First-principles data

We ran r2SCAN on the (110) surface of Mg3PdZn (space group C2/m) (8.7 Å film) and found that its theoretical energy gap is 0.00 eV.
We ran HSE06 on an intermetallic SrAu2AgAl2(11-20) slab (space group P-3m1) (8.8 Å thick film) and found that its theoretical energy gap is 0.00 eV.
We ran HSE06 on the (11-20) facet of WMo2AlN4 (tungsten molybdenum aluminum nitride) (space group P3m1) (5.9 Å thick film) and found that its theoretical energy gap is 0.50 eV.
When an intermetallic TiPt5(100) slab (space group Cmmm) (3.9 Å thick film) is calculated with HISS, the theoretical energy gap is 0.00 eV.
When the (100) facet of La3PtTe2 (lanthanum platinum telluride) (space group I4/mmm) (8.9 Å thick film) is calculated with r2SCAN, the theoretical energy gap is 0.00 eV.
We ran HSE12 on SrY2F8 (space group C2) and found that its theoretical energy gap is 9.54 eV.
When the (0001) facet of Pd3Se2 (palladium selenide) (space group R32) (13.0 Å thick film) is calculated with HSE06, the theoretical energy gap is 0.00 eV.
We ran HSE06 on the (001) surface of MgInBi (space group Pnma) (12.8 Å film) and found that its theoretical energy gap is 0.00 eV.
When a (100)-oriented slab of intermetallic YZnGa3 (around 8 Å in thickness) is calculated with HSEsol, the theoretical energy gap is 0.00 eV.
We ran HSE06+D3(BJ) on a 2D slab of Ta2Te2Se (space group C2/m) (layer count 1) and found that its theoretical energy gap is 0.00 eV.
When a L12 Tl3Y(111) slab (10.8 Å thick film) is calculated with HSE06, the theoretical energy gap is 0.00 eV. Experiment gives bulk Tl3Y (L1_2, Pm-3m) a band gap of 0 eV (a metal, no gap).
We ran HSE12s on intermetallic CaMg5Cu2 (space group Immm) and found that its theoretical energy gap is 0.00 eV.
We ran GLLB-SC on a 2D slab of Sn3ZrS7Se (space group Pm) (layer count 2) and found that its theoretical energy gap is 1.16 eV.
When the (101) surface of TaIr (space group I41/amd) (10.6 Å film) is calculated with HSE06, the theoretical energy gap is 0.00 eV.
When the (10-10) facet of Rb3Na2AuSb2 (rubidium sodium gold antimonide) (space group R-3m) (8.3 Å thick film) is calculated with HSE06, the theoretical energy gap is 0.00 eV.
When Y2PtIn (space group P4/mmm) is calculated with PBEsol, the theoretical energy gap is 0.00 eV.
We ran OFR2 on L12 TiIr3 (space group Pm-3m) and found that its theoretical energy gap is 0.00 eV.
We ran PBEsol on the (11-20) surface of CsO3Br (space group R3m) (12.9 Å film) and found that its theoretical energy gap is 4.13 eV.
We ran HSE06 on La2OSe2 (space group Cmc21) and found that its theoretical energy gap is 2.68 eV.
We ran PBEsol+DMFT on FeCo4Ge (iron cobalt germanide) (space group C2/m) and found that its theoretical energy gap is 0.00 eV.
We ran evGW0@PBEsol on In2CrO6 (indium chromium oxide) (space group I-42m) and found that its theoretical energy gap is 3.23 eV.
When an intermetallic YRhBi2(100) slab (space group P4/nmm) (6.8 Å thick film) is calculated with r2SCAN+SOC, the theoretical energy gap is 0.00 eV.
We ran DD-RSH-CAM on Rb2PdBr2ClI (space group Amm2) and found that its theoretical energy gap is 4.11 eV.
We ran HSE06 on VIr5 (space group Cmmm) and found that its theoretical energy gap is 0.00 eV.
We ran HISS on an intermetallic Y2PdGa(110) slab (space group P4/mmm) (4.9 Å thick film) and found that its theoretical energy gap is 0.00 eV.
When a (10-10)-oriented slab of Li3LaAs2 (lithium lanthanum arsenide) (around 11 Å in thickness) is calculated with HSE06, the theoretical energy gap is 0.71 eV.
We ran r2SCAN+rVV10 on the (11-20) facet of BaCoF6 (barium cobalt fluoride) (space group R-3m) (10.9 Å thick film) and found that its theoretical energy gap is 0.62 eV.
We ran HSE06 on an intermetallic LaPdCuGa(11-20) slab (space group R3m) (8.7 Å thick film) and found that its theoretical energy gap is 0.00 eV.
We ran HSE06 on Ti2VFe (space group P4/mmm) and found that its theoretical energy gap is 0.00 eV.
We ran optB88-vdW on Cu4ZnHgGe2Se6Te2 (space group Amm2) and found that its theoretical energy gap is 0.00 eV.
When the (100) facet of RbCuO2 (rubidium copper oxide) (space group Cmcm) (12.1 Å thick film) is calculated with HISS, the theoretical energy gap is 3.24 eV.
When the (100) facet of ScNi2Ge2 (scandium nickel germanide) (space group I4/mmm) (3.9 Å thick film) is calculated with BEEF-vdW, the theoretical energy gap is 0.00 eV.